NaNbO3 [#167] was studied in r2SCANh, where its clamped-ion dielectric permittivity ε(∞) equals 3.56, its lowest optical phonon frequency at Γ equals 49 1/cm and its ω_max(Γ) with LO–TO splitting equals 828 1/cm.
GaAs was studied in DFT-r2SCAN, where its clamped-ion dielectric permittivity ε(∞) equals 11.64, its lowest optical phonon frequency at Γ equals 265 1/cm, its ω_max(Γ) with LO–TO splitting equals 287 1/cm and its average frequency ω_avg of the polar lattice vibrations equals 265 1/cm. As measured, it has an electronic permittivity of 11.1 (square of high-frequency refractive index).
Nd2Zr3O9 [#2] was studied in DFT-r2SCAN, where its clamped-ion dielectric permittivity ε(∞) equals 4.56, its lowest optical phonon frequency at Γ equals 39 1/cm, its ω_max(Γ) with LO–TO splitting equals 774 1/cm and its average frequency ω_avg of the polar lattice vibrations equals 100 1/cm.
Within DFT-HSE06, AgCdTiNbO6 [R3] is found to have a clamped-ion dielectric permittivity ε(∞) of 5.24, a lowest optical phonon frequency at Γ of 77 1/cm and an ω_max(Γ) with LO–TO splitting of 861 1/cm.
Within r2SCAN0, Y3ScO6 [#206] is found to have a clamped-ion dielectric permittivity ε(∞) of 3.50, a lowest optical phonon frequency at Γ of 129 1/cm and an ω_max(Γ) with LO–TO splitting of 659 1/cm.
Within DFT-r2SCAN, Cs6Lu8O12(O2)3 [#2] is found to have a clamped-ion dielectric permittivity ε(∞) of 3.46, a lowest optical phonon frequency at Γ of 11 1/cm and an ω_max(Γ) with LO–TO splitting of 886 1/cm.
La3ThO5N [#164] was studied in DFT-HSE06, where its clamped-ion dielectric permittivity ε(∞) equals 4.68, its lowest optical phonon frequency at Γ equals 60 1/cm and its ω_max(Γ) with LO–TO splitting equals 639 1/cm.
Within DFT-HSE06, InTaO3F2 [#51] is found to have a clamped-ion dielectric permittivity ε(∞) of 3.45, a lowest optical phonon frequency at Γ of -126 1/cm and an ω_max(Γ) with LO–TO splitting of 952 1/cm.
LiLa3Ti2O9 [#14] was studied in DFT-HSE06, where its clamped-ion dielectric permittivity ε(∞) equals 4.60, its lowest optical phonon frequency at Γ equals 53 1/cm and its ω_max(Γ) with LO–TO splitting equals 738 1/cm.
Within DFT-HSE06, GeSiB2As4O13 [#4] is found to have a clamped-ion dielectric permittivity ε(∞) of 2.51, a lowest optical phonon frequency at Γ of 15 1/cm and an ω_max(Γ) with LO–TO splitting of 1445 1/cm.
PbLa2Se4 [I-42d] was studied in HSEsol, where its clamped-ion dielectric permittivity ε(∞) equals 9.61, its lowest optical phonon frequency at Γ equals 33 1/cm and its ω_max(Γ) with LO–TO splitting equals 205 1/cm.
Within DFT-r2SCAN, zircon-type HfSiO4 is found to have a clamped-ion dielectric permittivity ε(∞) of 3.71, a lowest optical phonon frequency at Γ of 144 1/cm and an ω_max(Γ) with LO–TO splitting of 1110 1/cm. As measured, HfSiO4 (phase not stated) has an electronic permittivity of 3.8.
Within DFT-r2SCAN, CaScAsF2 [P3m1] is found to have a clamped-ion dielectric permittivity ε(∞) of 5.80, a lowest optical phonon frequency at Γ of 128 1/cm, an ω_max(Γ) with LO–TO splitting of 470 1/cm, a lowest IR-active phonon frequency of 128 1/cm and a birefringence in the static limit of 1.80.
GeO(SeO3) [#62] was studied in DFT-r2SCAN, where its clamped-ion dielectric permittivity ε(∞) equals 3.65.
Within r2SCANh, Zn3HfTi2N6 [#157] is found to have a clamped-ion dielectric permittivity ε(∞) of 8.53, a lowest optical phonon frequency at Γ of 79 1/cm and an ω_max(Γ) with LO–TO splitting of 755 1/cm.
Within DFT-r2SCAN, MgNb2O6 [#136] is found to have a clamped-ion dielectric permittivity ε(∞) of 5.40, a lowest optical phonon frequency at Γ of -110 1/cm and an ω_max(Γ) with LO–TO splitting of 864 1/cm.